Simulation summary

r2SCAN+rVV10 run on BaB4 (space group I4/mmm) finished: mean atomic volume = 14 Å3/atom
r2SCAN+rVV10 run on Sr9C28O6 (space group P312) finished: calculated Eg = 0.0 eV
DFT-r2SCAN run on Ni2SiP (space group Pnma) finished: enthalpy of formation = -0.4 eV/atom
a fit to the RPA's screening (on r2SCAN's bands) run on Cs3Bi7O9Te3 (space group P-3) finished: inverse range of the dielectric screening = 1.11 Å⁻¹